DFT results

At the r²SCAN+rVV10 level, W_Se in free-standing monolayer 2H-WSe<sub>2</sub> under 2% biaxial compressive strain (remark: the same atoms are lower as another defect; not checked against measurements) shows a formation energy when neutral (from bcc W and solid Se) of 6.30 eV, a formation energy when neutral (W-rich) of 5.51 eV and a formation energy when neutral (Se-rich) of 7.88 eV.
According to r²SCAN+rVV10, a vacancy of S beside a vacancy of S in the same plane in free-standing monolayer MoSSe (Janus 2H) (remark: the same atoms are lower as another defect; not checked against measurements) has a formation energy when neutral (from α-S) of 6.33 eV.
According to rev-vdW-DF2, As on N's site in free-standing monolayer h-BN (remark: depends on the cell's size; not checked against measurements) has a formation energy when neutral (from solid As and N2 gas) of 4.86 eV.
According to rev-vdW-DF2, Mo-substitutional Si in freestanding ML 2H-MoTe<sub>2</sub> (remark: a lower bound, as the guest's own compounds aren't counted; not checked against measurements) has a formation energy when neutral (Mo-rich, with Si from diamond-structure Si) of 2.85 eV and a formation energy when neutral (Te-rich, with Si from diamond-structure Si) of 2.32 eV.
According to r²SCAN+rVV10, Re on Mo's site in free-standing monolayer 2H-MoS2 (remark: depends on the cell's size; not checked against measurements) has a formation energy when neutral (from hcp Re and bcc Mo) of 1.94 eV.
According to r²SCAN+rVV10, P-for-S substitution in suspended single-layer penta-PdS<sub>2</sub> (remark: not checked against measurements) has a formation energy when neutral (from black P and α-S) of 0.55 eV.
According to rev-vdW-DF2, an adatom of O on free-standing monolayer WS2 (2H) under 2% biaxial compression (remark: not checked against measurements) has a formation energy when neutral (from O2 gas) of -0.39 eV.
At the HSE06 level, Hf-substitutional Mo in freestanding ML 1T-HfSe<sub>2</sub> (remark: depends on the cell's size; not checked against measurements) shows a formation energy when neutral (from bcc Mo and hcp Hf) of 3.78 eV.
According to HSE06, S substitutional at the O site of freestanding single-layer SnO (remark: a lower bound, as the guest's own compounds aren't counted; not checked against measurements) has a formation energy when neutral (Sn-rich, with S from α-S) of -0.09 eV and a formation energy when neutral (O-rich, with S from α-S) of 2.27 eV.
According to rev-vdW-DF2, NO on Se's site in free-standing monolayer 2H-MoSe2 (remark: the same atoms are lower as another defect; not checked against measurements) has a formation energy when neutral (from N2 gas, O2 gas and solid Se) of 0.79 eV.
At the HSE06 level, monolayer 1T-SnS<sub>2</sub> (free-standing) containing O<sub>2</sub>_S (remark: a lower bound, as the guest's own compounds aren't counted; not checked against measurements) shows a formation energy when neutral (Sn-rich, with O from O2 gas) of -2.70 eV and a formation energy when neutral (S-rich, with O from O2 gas) of -2.02 eV.
At the r²SCAN+rVV10 level, W vacancy in freestanding monolayer 2H-WTe<sub>2</sub> (remark: not checked against measurements) shows a formation energy when neutral (from bcc W) of 3.26 eV.
According to HSE06, P substitutional at the Se site of freestanding single-layer GaSe (remark: not checked against measurements) has a formation energy when neutral (from black P and solid Se) of 1.86 eV.
According to r²SCAN+rVV10, Se-substitutional Y in freestanding ML 1T-PtSe<sub>2</sub> (remark: depends on the cell's size; the same atoms are lower as another defect; not checked against measurements) has a formation energy when neutral (from hcp Y and solid Se) of -0.35 eV.
According to r²SCAN+rVV10, P substitutional at the Te site of freestanding single-layer GaTe (remark: not checked against measurements) has a formation energy when neutral (from black P and solid Te) of 1.13 eV.
According to rev-vdW-DF2, interstitial W inside the layer in free-standing monolayer WSSe (Janus 2H) (remark: the same atoms are lower as another defect; not checked against measurements) has a formation energy when neutral (from bcc W) of 5.67 eV.
At the HSE06 level, Nb substitutional at the Mo site of freestanding single-layer MoSi<sub>2</sub>N<sub>4</sub> (remark: not checked against measurements) shows a formation energy when neutral (from bcc Nb and bcc Mo) of -0.26 eV.
According to r²SCAN+rVV10, S-substitutional F in freestanding ML 1T-HfS<sub>2</sub> (remark: depends on the cell's size; not checked against measurements) has a formation energy when neutral (from F2 gas and α-S) of -2.00 eV.
At the rev-vdW-DF2 level, a vacancy of Se in free-standing monolayer PdSe2 (pentagonal) (remark: not checked against measurements) shows a formation energy when neutral (from solid Se) of 1.97 eV, a formation energy when neutral (Se-rich) of 1.97 eV and a formation energy when neutral (Pd-rich) of 1.78 eV.
At the rev-vdW-DF2 level, S adatom on free-standing monolayer GaS (remark: the same atoms are lower as another defect; not checked against measurements) shows a formation energy when neutral (from α-S) of 1.42 eV, a formation energy when neutral (Ga-rich) of 2.70 eV and a formation energy when neutral (S-rich) of 1.42 eV.
According to r²SCAN+rVV10, H interstitial within a freestanding 1T-ZrS<sub>2</sub> monolayer (remark: depends on the cell's size; the same atoms are lower as another defect; not checked against measurements) has a formation energy when neutral (from H2 gas) of 1.65 eV.
At the r²SCAN+rVV10 level, Si substitutional at the In site of freestanding single-layer InSe (remark: depends on the cell's size; not checked against measurements) shows a formation energy when neutral (from diamond-structure Si and solid In) of 1.89 eV.
According to rev-vdW-DF2, substitutional C on the Se site in a freestanding puckered GeSe monolayer (remark: a lower bound, as the guest's own compounds aren't counted; not checked against measurements) has a formation energy when neutral (Ge-rich, with C from graphite) of 3.67 eV and a formation energy when neutral (Se-rich, with C from graphite) of 3.97 eV.